AlN (aluminium nitride), Li$_{\mathrm{Al}}$-V$_{\mathrm{N}}$, charge -2, spin 1/2, about Cs symmetry, nucleus: N with 4 Al at 1.88 to 1.92 Å, 1.92 Å from the atom with the most spin, mean of 2 alike
functional: DD-PBE0 on HSE06 geometries
a$_{iso}$(¹⁴N): 16.1 MHz
dipolar hyperfine coupling T of ¹⁴N (A∥ = A$_{iso}$ + 2T): 1.26 MHz
¹⁴N nuclear quadrupole coupling constant: 0.10 MHz
∫(ρ↑ − ρ↓) dV over the atom's Voronoi cell: 0.030 electrons